{"compound": "methylated a-SiO2 slab modeling SiOCH, bearing 2.8 Si-CH3 groups and 1.4 OH groups per nm²", "system": "reaction O-H* + TiI4 → O-TiI3* + HI, 1.45 nm² supercell", "method": "HSE06-D3(BJ)//r2SCAN+rVV10", "remark": "r2SCAN+rVV10 missed its lab check on barriers; one patch of a glass that a learned potential made; the slab may have a lower form", "activation barrier from the adsorbed state [eV]": 0.54, "transition-state energy referenced to the reactants at infinite separation [eV]": -0.38}
{"compound": "2×2 adatom structure of clean Si(111)", "system": "reaction GeH4(g) → GeH3* + H* (dissociative adsorption; GeH3 goes to the Si adatom and H to the Si rest atom) at an adatom and the nearest rest atom (bare Si and bare Si), 1.54 nm² surface cell", "method": "rev-vdW-DF2//r2SCAN+rVV10", "remark": "r2SCAN+rVV10 missed its lab check on barriers", "activation energy from the adsorbed state [eV]": 0.77, "apparent barrier referenced to separated reactants [eV]": 0.49, "activation energy of the reverse reaction [eV]": 2.22, "overall energy barrier (largest rise from any state to a later one) [eV]": 0.77}